rev-vdW-DF2 run on SiHF₃ adsorbed on the Si-terminated C54 TiSi₂(111) surface (remark: this method missed its lab check; a pose with a barely broken bond is lower; some starts fell apart, so it may be short-lived) finished: chemisorption or physisorption energy (negative if bound) = -0.19 eV, formation energy (gas-phase references: HF, SiH₄, H₂) = -4.10 eV
rev-vdW-DF2 run on Al(N(CH3)2)2F adsorbed on Al/Co-terminated CoAl(110) (remark: this method missed its lab check) finished: chemisorption or physisorption energy (negative if bound) = -2.59 eV, ΔE_form, energy zero set by solid Al and CH₄, NH₃, HF and H₂ gases = -0.62 eV
rev-vdW-DF2 run on SiCl₄ on an otherwise clean Pd(111) surface, associative (non-dissociative) adsorption at 0.95 nm⁻² (remark: the same calculation in r2SCAN+rVV10 missed its lab check; at best metastable, as a reacted form is lower in r2SCAN+rVV10) finished: E_slab+ads − E_slab − E_ads,free = -0.65 eV
r²SCAN+rVV10//rev-vdW-DF2 run on CH₄/NiSi(111) with mixed Ni/Si termination (remark: the same calculation in rev-vdW-DF2 missed its lab check) finished: chemisorption or physisorption energy (negative if bound) = -0.16 eV
HSE06-D3//r²SCAN+rVV10 run on Ta(NtBu)(NEt2)3 adsorbed on 4H-SiC(0001), with one OH on each top Si atom, associative (non-dissociative) adsorption at 0.56 nm⁻² (remark: not checked against measurements; an idealized termination) finished: E_slab+ads − E_slab − E_ads,free = -1.00 eV
ωB97M-V//r²SCAN+rVV10 run on aniline adsorbed on amorphous Si2N2O with 1.7 NH2, 3.4 OH and 3.4 NH per nm², associative (non-dissociative) adsorption at 0.85 nm⁻² (remark: not checked against measurements; one small patch, and a learned potential made the glass; the surface is metastable, as it has a lower form) finished: E_slab+ads − E_slab − E_ads,free = -0.78 eV
rev-vdW-DF2 run on AlHF₂ adsorbed on the W (110) facet (remark: this method missed its lab check) finished: chemisorption or physisorption energy (negative if bound) = -2.49 eV, E_f [reference phases: Al(s), HF(g), H₂(g)] = -4.69 eV
optB88-vdW//rev-vdW-DF2 run on AlHCl₂ adsorbed on the Co (0001) facet (remark: the same calculation in rev-vdW-DF2 missed its lab check; a bond is so stretched that an adsorbate may be little more than its pieces; some starts fell apart, so it may be short-lived) finished: chemisorption or physisorption energy (negative if bound) = -1.73 eV, E_f [reference phases: Al(s), HCl(g), H₂(g)] = -3.64 eV
r²SCAN+rVV10 run on NH2 adsorbed on bare monoclinic HfO2(-111), coverage 0.76 per nm², intact (remark: not checked against measurements) finished: E_slab+ads − E_slab − E_ads,free = -1.36 eV
RPA@PBEsol//r²SCAN+rVV10 run on adsorption structure of HCl on bare, non-hydroxylated β-Si₃N₄(101̄0), associative (non-dissociative) adsorption at 0.76 nm⁻² (remark: not checked against measurements; at best metastable, as a reacted form is lower in r2SCAN+rVV10) finished: E_slab+ads − E_slab − E_ads,free = -0.49 eV
RPA+rSE@PBEsol//r²SCAN+rVV10 run on MoOCl₄/a-SiO₂ with 4.1 surface Si-CH₃ groups per nm², associative (non-dissociative) adsorption at 0.69 nm⁻² (remark: not checked against measurements; one small patch, and a learned potential made the glass) finished: E_slab+ads − E_slab − E_ads,free = -0.56 eV
rev-vdW-DF2//r²SCAN+rVV10 run on NH₂ on the bare p(2×2)-reconstructed Si(100) surface with buckled dimers, associative (non-dissociative) adsorption at 0.85 nm⁻² (remark: the same calculation in r2SCAN+rVV10 missed its lab check) finished: E_slab+ads − E_slab − E_ads,free = -3.62 eV
rev-vdW-DF2 run on NH₃* on CH₂CHCH₂-precovered Rh(111), 2.0 CH₂CHCH₂ nm⁻², in-plane cell area 1.01 nm² (remark: this method missed its lab check on clean surfaces) finished: chemisorption or physisorption energy (negative if bound) = -0.90 eV, change in E_ads with respect to the pristine surface (positive = less strongly bound) = 0.23 eV
RPBE-D3//r²SCAN+rVV10 run on CH3Cl adsorbed on hydroxylated α-Al2O3(0001), with 15.3 bridging OH per nm², coverage 0.73 per nm², intact (remark: not checked against measurements) finished: E_slab+ads − E_slab − E_ads,free = -0.41 eV
rev-vdW-DF2 run on AlH3(N(CH3)3) adsorbed on Al/Ni-terminated NiAl(110) precovered with 8.5 CO per nm², 0.94 nm² cell (remark: this method missed its lab check on clean surfaces) finished: chemisorption or physisorption energy (negative if bound) = -0.83 eV, change in E_ads with respect to the pristine surface (positive = less strongly bound) = 1.11 eV
RPBE//rev-vdW-DF2 run on CH₃C(CH₂)CCH adsorbate on Ru/Si-terminated RuSi(110) in the CsCl structure (remark: the same calculation in rev-vdW-DF2 missed its lab check) finished: chemisorption or physisorption energy (negative if bound) = -0.98 eV, formation energy with CH₄(g) and H₂(g) as reference states = 6.79 eV